First-principles data

According to PBE0, the C_N defect (site 6 of 6) in Al2GaSc3N6 (P3m1, No. 156) (on 1 of 18 sublattice sites) has a computed gap between filled and empty levels of 2.890 eV, a net spin moment of the cell of 1 μB and a largest spin moment on one atom of 0.519 μB.
At the GGA-PBEsol level, the neutral P_Al defect (next to 4 P) in Al3In4P4As3 (P1, No. 1) (28 atoms/cell) shows a computed gap between filled and empty levels of 0.062 eV.
At the r²SCAN level, the neutral V_Pb defect in PbHgO3 (R-3, No. 148) (40 atoms/cell) shows a computed gap between filled and empty levels of 0.000 eV.
According to HSE, Sc substituting for Se in beta-InSe (P63/mmc) (1 in 16) (remark: doubtful: the moment doesn't fit the electron count, so bands are partly filled on this k-mesh) has a computed gap between filled and empty levels of 0.000 eV, a net spin moment of the cell of 1.5 μB and a largest spin moment on one atom of 0.642 μB.
According to PBEsol0, Ra substituting for Rb in RbCuO (I4/mmm) (1 in 12) has a computed gap between filled and empty levels of 0.000 eV.
At the r²SCAN level, the Br_Te defect in ScSbTe (I4/mmm, No. 139) (on 1 of 10 sublattice sites) shows a computed gap between filled and empty levels of 0.000 eV.
According to rVV10, the Si_Te defect in Sb2Se2Te (R3m, No. 160) (x_Si = 25%) has a computed gap between filled and empty levels of 0.000 eV.
According to LDA, the neutral Re_i defect in ReRb2Br6 (Fm-3m, No. 225) (36 atoms/cell) (remark: not the ground state; doubtful: the moment doesn't fit the electron count, so bands are partly filled on this k-mesh) has a computed gap between filled and empty levels of 0.000 eV.
At the r²SCAN level, Sn substituting for Ga (site 1 of 7) in Ga7P2Sb5 (Cm) (1 in 21) shows a computed gap between filled and empty levels of 0.000 eV.
At the GGA-PBEsol level, InLaPo2 (Amm2, No. 38) shows a computed gap between filled and empty levels of 0.051 eV.
At the BEEF-vdW level, the Au_Hg defect in HgCuAgSiSe4 (I-4, No. 82) (on 1 of 4 sublattice sites) shows a computed gap between filled and empty levels of 0.000 eV.
At the HSE level, the Cd_Zn defect in PbZnBa (P6_3/mmc, No. 194) (on 1 of 8 sublattice sites) shows a computed gap between filled and empty levels of 0.000 eV.
According to r2SCAN+D3(BJ), the As_O defect (4-fold site) in orthorhombic VYO3 (on 1 of 24 sublattice sites) has a computed gap between filled and empty levels of 0.095 eV.
At the LDA level, the neutral V_Ti defect (site 3 of 3) in H2Ti6O13 (C2/m, No. 12) (42 atoms/cell) shows a computed gap between filled and empty levels of 0.000 eV.
According to GGA-PBEsol, Al4Ga12P4SiSb11 (Imm2, No. 44) has a computed gap between filled and empty levels of 0.000 eV.
According to HSE, the Si_As defect in Al3P2As (P3m1, No. 156) (on 1 of 4 sublattice sites) has a computed gap between filled and empty levels of 0.000 eV.
At the GGA-PBEsol level, Fe substituting for Mn in BaSrMnO4 (I4mm) (1 in 4) shows a computed gap between filled and empty levels of 0.000 eV.
At the optB88-vdW level, the N_S defect (site 6 of 8) in Hf5S8Se2 (P3m1, No. 156) (on 1 of 24 sublattice sites) shows a computed gap between filled and empty levels of 0.000 eV.
At the LDA level, a neutral S interstitial in W3MoS5Te3 (Pm) (24-atom cell) shows a computed gap between filled and empty levels of 0.117 eV.
According to HSE, a neutral Zn-on-Te antisite (site 4 of 8) in Hg5Zn3Te8 (P1) (32-atom cell) has a computed gap between filled and empty levels of 0.000 eV.
According to HSE, the F_O defect in NiC4N2H8O4 (C2/m, No. 12) (on 1 of 8 sublattice sites) has a computed gap between filled and empty levels of 2.208 eV, a net spin moment of the cell of 5 μB and a largest spin moment on one atom of 1.711 μB.
At the evGW0@r2SCAN level, the Ge_S defect (site 1 of 3) in wurtz-stannite GaCd2AgS4 (on 1 of 16 sublattice sites) shows a computed gap between filled and empty levels of 1.132 eV.
At the DD-r2SCANH level, the Sr_Na defect in NaBTiO4 (I-4, No. 82) (on 1 of 5 sublattice sites) shows a computed gap between filled and empty levels of 4.379 eV, a net spin moment of the cell of 1 μB and a largest spin moment on one atom of 0.759 μB.
According to HSE, IrLaAs2 (R-3m, No. 166) has a computed gap between filled and empty levels of 0.037 eV.